Calculated properties

Formula  Symmetry  Functional  Magnetic moment [μB/atom]
Nb6Si2O11  C2/m  r²SCAN  0.00